Computed values

With r²SCAN+rVV10//rev-vdW-DF2, we obtain for the reaction SiHI3* → SiHI2* + I* on Ru/Si-terminated CsCl-type RuSi(110) (remark: not checked against measurements) a ΔE of reaction with adsorbates at infinite separation of -1.98 eV.
With optB88-vdW//r²SCAN+rVV10, we obtain for the reaction MoCl5 → MoCl4* + Cl* at a full inhibitor layer of ethanol (bound by EtOH → C2H5O* + ½ H2; 4.7 per nm²) on clean Cu(111) surface (slab cell with a surface area of 1.48 nm²) (remark: not checked against measurements; the inhibitors move aside, over an unknown barrier) an adsorbed-product state energy with respect to the isolated reactants of -1.84 eV.
Calculations on the reaction RhO(EtCp)* → RhO* + (EtCp)* on Rh(211) with r²SCAN+rVV10//rev-vdW-DF2 (remark: this method puts whole depositions too far uphill; a bond is so stretched that an adsorbate may be little more than its pieces; the slab's lower magnetic state isn't used) yield a ΔE of reaction with adsorbates at infinite separation of -0.04 eV.
Calculations on SiHSiH* → 2 SiH* on Ru(10-11) with optB88-vdW//rev-vdW-DF2 (remark: not checked against measurements; an adsorbate has partly split) yield a ΔE of reaction with adsorbates at infinite separation of -0.07 eV.
With r²SCAN+rVV10, we obtain for the etch step *MoF2 + *F → MoF3(g) (the Mo is an adatom, and takes F from the terrace) on Mo(110) whose terrace holds 3.6 F atoms per nm² (A = 1.12 nm² per surface cell) (remark: not checked against measurements; the open-shell product is less sure) an overall reaction energy to the desorbed products of 4.89 eV.
With RPBE//rev-vdW-DF2, we obtain for SiI3N(C(CH3)(NCH3))(CH3)* → SiI2N(C(CH3)(NCH3))(CH3)* + I* on the Si-terminated CoSi2(111) surface (remark: not checked against measurements; a lower, chelated state may have been missed) a ΔE of reaction with adsorbates at infinite separation of -1.42 eV.
Calculations on the elementary step CH3NH(ad) → CH3(ad) + NH(ad) on ε-TaN(10-11) terminated by N atoms with rev-vdW-DF2 (remark: not checked against measurements) yield a ΔE of reaction with adsorbates at infinite separation of -0.91 eV.
Calculations on the reaction Co(CH2CHCH2)(CO)2* → Co(CO)2* + CH2CHCH2* on Co(0001) with rev-vdW-DF2 (remark: this method puts whole depositions too far uphill) yield a ΔE of reaction with adsorbates at infinite separation of -0.18 eV.
With rev-vdW-DF2//r²SCAN+rVV10, we obtain for the ligand transfer F* + SiCl2(CH3)2 → Cl* + SiFCl(CH3)2, which hands Cl to a top Al atom (originally bonded to 3 O and 3 F) on fluorinated α-Al2O3(0001), with 15.3 F per nm² (1.37 nm² cell) (remark: not checked against measurements; a surface atom is also pulled from its site) a reaction energy with products still adsorbed, relative to the separated reactants of 1.40 eV.
Calculations on the reaction [C5H7O2]* + HfCp2Cl2 → Cl* + [C5H7O2]Hf(C5H5)2Cl (HfCp2Cl2 = dichlorobis(cyclopentadienyl)hafnium) at a full inhibitor layer of acetylacetone (enol) (bound by Hacac + NH2* → C5H7O2* + NH3; 3.4 per nm²), less one molecule per cell, on amorphous Si3N4 with 4.3×10¹⁴ cm⁻² NH2 and 4.3×10¹⁴ cm⁻² NH (slab cell with a surface area of 1.16 nm²) with optB88-vdW//r²SCAN+rVV10 (remark: not checked against measurements; a spectator ligand has slipped on or left its metal; its edge-sharing tetrahedra may be unusually reactive; one patch of a glass that a learned potential made; the slab has a lower form) yield an adsorbed-product state energy with respect to the isolated reactants of -0.71 eV.
Calculations on amidinate ligand loss Al(Me-amd)(C2H5)* → Al(C2H5)* + Me-amd* on mixed Al/Co-terminated CoAl(110) (Me-amd: N,N'-dimethylacetamidinate) with RPBE//rev-vdW-DF2 (remark: this method puts whole depositions too far uphill) yield a ΔE of reaction with adsorbates at infinite separation of -0.29 eV.
Calculations on the etch step *Al + *Cl → AlCl(g) (the Al is an adatom, and takes Cl from the terrace) on NiAl(110) with 1.1 Cl per nm² on its terrace (0.92 nm² cell) with r²SCAN+rVV10 (remark: not checked against measurements) yield an overall reaction energy to the desorbed products of 1.64 eV, a reaction energy with the products still adsorbed of -1.23 eV and an E_des of the gaseous product of 2.86 eV.
With optB88-vdW//rev-vdW-DF2, we obtain for the reaction SiClCH3* → SiCH3* + Cl* on Si-terminated TaSi2(10-12) (remark: not checked against measurements) a ΔE of reaction with adsorbates at infinite separation of -0.56 eV.
Calculations on dissociation of adsorbed SiH2I2 into adsorbed SiH2I and an adsorbed I atom on Ni-terminated δ-Ni2Si(100) (axes b < a < c) with RPBE//rev-vdW-DF2 (remark: not checked against measurements; an adsorbate has partly split; a pose with a barely broken bond is lower) yield a ΔE of reaction with adsorbates at infinite separation of -1.03 eV.
With r²SCAN+rVV10, we obtain for the reaction TaCl5 → TaCl4* + Cl* at a full inhibitor layer of butanethiol (bound by BuSH → C4H9* + S* + ½ H2; 2.7 per nm²) on bare W(110) (1.48 nm² cell) (remark: not checked against measurements; other bonds change too; the inhibitors move aside, over an unknown barrier) an adsorbed-product state energy with respect to the isolated reactants of -1.17 eV.
With r²SCAN+rVV10, we obtain for the reaction Si-O + HCl → Si-Cl + H-O of one molecule with one Si-O bond in methylated silica glass (SiCOH) with three Si atoms for every two methyl groups (simulation cell Si27C18O45H54) (representative scissile bond of 1.62 Å, attacked Si center 4-fold coordinated by O, departing O 2-fold by Si with a bond angle of 139°) (remark: this method missed its lab check on reaction energies; the glass is a bond-switching model) an energy change on reaction, starting from the free gas and the gas-free glass (negative when favoured) of 0.29 eV.